First-principles data

CeSn (P63/mmc)
functional: HSE06
remark: doubtful: the cells may be in different spin or electronic states, so their differences needn't come from the stated change
total-energy difference E − E_I41/amd: 357.0 meV atom⁻¹

HfZrO4 (P2_1/c)
functional: PBEsol
total-energy difference E − E_I41/amd: 7.76 meV atom⁻¹